* Fe4Co2PdNi [P4mm]: LDA DOS near E_F (about ±0.2 eV) 0.981 states/eV per atom, spin polarization near the Fermi level -68.71 %, largest single-site spin moment (m_max) 2.762 μB
* Nb4Rh4As3P [Pm]: r²SCAN+rVV10 computed band gap E_g 0.00 eV
* BeHg2Zn2S5 [C222_1]: PET-OMAD-S (machine-learned potential) shear modulus (VRH average) 26.45 GPa, Young's modulus E in the Hill approximation 70.64 GPa, ν_H 0.335, longitudinal wave velocity of the polycrystalline aggregate 4.303 km/s, isotropic aggregate V_S 2.143 km/s, elastic Debye temperature θ_D 262.8 K
* Au2InBi [P4/mmm], uniaxial strain ε = -2.25% along [100]: WC computed band gap E_g 0.00 eV